{"formula": "ZrGaNi6", "sg": "P4/mmm", "xc": "DFT (PBEsol)", "single-crystal elastic constant C33 [GPa]": 269.6, "single-crystal elastic constant C44 [GPa]": 116.7, "Poisson's ratio from the Hill-averaged bulk and shear moduli": 0.325, "longitudinal sound speed in the polycrystalline material [km/s]": 5.790, "S-wave velocity of the polycrystalline material [km/s]": 2.948, "Debye temperature from elastic wave velocities [K]": 432.0}
{"formula": "V3Cr2Al", "sg": "P4/mmm", "xc": "DFT (PBEsol)", "single-crystal elastic constant C33 [GPa]": 287.5, "single-crystal elastic constant C44 [GPa]": 43.93, "Poisson's ratio from the Hill-averaged bulk and shear moduli": 0.348, "longitudinal sound speed in the polycrystalline material [km/s]": 6.788, "S-wave velocity of the polycrystalline material [km/s]": 3.276, "Debye temperature from elastic wave velocities [K]": 470.7}
{"formula": "Sc₄InGaN₂", "sg": "#187", "xc": "r2SCAN meta-GGA", "single-crystal elastic constant C33 [GPa]": 221.5, "single-crystal elastic constant C44 [GPa]": 74.19, "Poisson's ratio from the Hill-averaged bulk and shear moduli": 0.216, "longitudinal sound speed in the polycrystalline material [km/s]": 6.636, "S-wave velocity of the polycrystalline material [km/s]": 3.995, "Debye temperature from elastic wave velocities [K]": 517.3}
{"formula": "K₂HfTaO₆", "sg": "#123", "xc": "DFT (PBEsol)", "single-crystal elastic constant C33 [GPa]": 391.1, "single-crystal elastic constant C44 [GPa]": 72.34, "Poisson's ratio from the Hill-averaged bulk and shear moduli": 0.257, "longitudinal sound speed in the polycrystalline material [km/s]": 6.794, "S-wave velocity of the polycrystalline material [km/s]": 3.883, "Debye temperature from elastic wave velocities [K]": 541.0}
{"formula": "NbAuGa", "sg": "#187", "case": "constrained to the ZrAuGa lattice", "xc": "DFT (PBEsol)", "single-crystal elastic constant C33 [GPa]": 106.5, "single-crystal elastic constant C44 [GPa]": 56.82, "Poisson's ratio from the Hill-averaged bulk and shear moduli": 0.303, "longitudinal sound speed in the polycrystalline material [km/s]": 3.964, "S-wave velocity of the polycrystalline material [km/s]": 2.106, "Debye temperature from elastic wave velocities [K]": 267.1}
{"formula": "CaNiF₆", "sg": "#148", "xc": "r2SCAN meta-GGA", "single-crystal elastic constant C33 [GPa]": 70.43, "single-crystal elastic constant C44 [GPa]": 35.41, "longitudinal sound speed in the polycrystalline material [km/s]": 4.054, "S-wave velocity of the polycrystalline material [km/s]": 2.317, "Debye temperature from elastic wave velocities [K]": 328.9}
{"formula": "KLuO₂", "sg": "#194", "case": "at p = 10 GPa", "xc": "HSE06 hybrid DFT", "single-crystal elastic constant C33 [GPa]": 214.6, "single-crystal elastic constant C44 [GPa]": 54.29, "Poisson's ratio from the Hill-averaged bulk and shear moduli": 0.270, "longitudinal sound speed in the polycrystalline material [km/s]": 5.605, "S-wave velocity of the polycrystalline material [km/s]": 3.144, "Debye temperature from elastic wave velocities [K]": 430.8}
{"formula": "Ca₂AuP", "sg": "#160", "xc": "r2SCAN meta-GGA", "single-crystal elastic constant C33 [GPa]": 61.39, "single-crystal elastic constant C44 [GPa]": 16.88, "Poisson's ratio from the Hill-averaged bulk and shear moduli": 0.294, "longitudinal sound speed in the polycrystalline material [km/s]": 3.733, "S-wave velocity of the polycrystalline material [km/s]": 2.016, "Debye temperature from elastic wave velocities [K]": 223.4}
{"formula": "Al3Se2S", "sg": "P3m1", "case": "on the lattice of Ga3Se2S", "xc": "rev-vdW-DF2", "single-crystal elastic constant C33 [GPa]": 45.23, "single-crystal elastic constant C44 [GPa]": 12.64, "Poisson's ratio from the Hill-averaged bulk and shear moduli": 0.247}
{"formula": "KYbS₂", "sg": "#194", "xc": "HSE06 hybrid DFT", "single-crystal elastic constant C33 [GPa]": 86.31, "single-crystal elastic constant C44 [GPa]": 25.89, "Poisson's ratio from the Hill-averaged bulk and shear moduli": 0.235, "longitudinal sound speed in the polycrystalline material [km/s]": 4.402, "S-wave velocity of the polycrystalline material [km/s]": 2.590, "Debye temperature from elastic wave velocities [K]": 292.8}
{"formula": "BeAg2HfS4", "sg": "I-42m", "xc": "r2SCAN meta-GGA", "single-crystal elastic constant C33 [GPa]": 82.91, "single-crystal elastic constant C44 [GPa]": 13.36, "Poisson's ratio from the Hill-averaged bulk and shear moduli": 0.401, "longitudinal sound speed in the polycrystalline material [km/s]": 4.112, "S-wave velocity of the polycrystalline material [km/s]": 1.670, "Debye temperature from elastic wave velocities [K]": 203.5}
{"formula": "VFe₃", "sg": "#139", "case": "constrained to the VPt₃ lattice", "xc": "DFT (PBEsol)", "remark": "doubtful", "single-crystal elastic constant C33 [GPa]": -18.00, "single-crystal elastic constant C44 [GPa]": -33.47, "maximum atom-resolved spin moment [μB]": 2.561}
{"formula": "InGa3Al3As7", "sg": "R3m", "xc": "r2SCAN meta-GGA", "single-crystal elastic constant C33 [GPa]": 147.5, "single-crystal elastic constant C44 [GPa]": 37.58, "Poisson's ratio from the Hill-averaged bulk and shear moduli": 0.249, "estimated Vickers hardness (empirical correlation) [GPa]": 6.457, "longitudinal sound speed in the polycrystalline material [km/s]": 5.235, "S-wave velocity of the polycrystalline material [km/s]": 3.025}
{"formula": "Mg2Pt9Au", "sg": "P4/mmm", "xc": "HSE06 hybrid DFT", "single-crystal elastic constant C33 [GPa]": 284.1, "single-crystal elastic constant C44 [GPa]": 68.49, "Poisson's ratio from the Hill-averaged bulk and shear moduli": 0.365, "longitudinal sound speed in the polycrystalline material [km/s]": 4.077, "S-wave velocity of the polycrystalline material [km/s]": 1.879, "Debye temperature from elastic wave velocities [K]": 254.1}
{"formula": "RuSn2", "sg": "I4/mcm", "xc": "HSE06 hybrid DFT", "single-crystal elastic constant C33 [GPa]": 237.2, "single-crystal elastic constant C44 [GPa]": 73.03, "Poisson's ratio from the Hill-averaged bulk and shear moduli": 0.275, "longitudinal sound speed in the polycrystalline material [km/s]": 4.978, "S-wave velocity of the polycrystalline material [km/s]": 2.772, "Debye temperature from elastic wave velocities [K]": 342.9}
{"formula": "Hf₂MnIr₂NiAl₂", "sg": "#115", "xc": "DFT (PBEsol)", "single-crystal elastic constant C33 [GPa]": 287.2, "single-crystal elastic constant C44 [GPa]": 98.65, "Poisson's ratio from the Hill-averaged bulk and shear moduli": 0.321, "longitudinal sound speed in the polycrystalline material [km/s]": 4.969, "S-wave velocity of the polycrystalline material [km/s]": 2.552, "Debye temperature from elastic wave velocities [K]": 348.6}